DFT results

Ti$_5$Ga$_2$N$_3$ (titanium gallium nitride) [R$\bar{3}$m, No. 166] | r2SCAN meta-GGA | energy of formation: -1.45 eV/atom
intermetallic CoAu$_3$Cu$_2$Sn$_6$ [C2/m, No. 12] | PET-OMat-S (machine-learned potential) | energy of formation: -0.11 eV/atom